{"compound": "Mn/a-SiO2 gate stack", "method": "r²SCAN", "remark": "a learned potential made the glass", "effective work function (EWF) [eV]": 4.237, "metal work function after separation from the dielectric [eV]": 4.372, "rigid work of separation [J/m^2]": 1.299}
{"compound": "Ba3Re/a-ZrO2 gate stack", "method": "r²SCAN", "remark": "a learned potential made the glass; this method failed a lab check: effective work function on HfO₂", "effective work function (EWF) [eV]": 3.564}